- Zr3Ni4Bi4 [I-42m]: r2SCAN ΔHf -0.45 eV per atom